With DFT-PBEsol, we obtain for Co₃Ga₂Al in No. 123 a cell volume per atom of 11 Å^3/atom.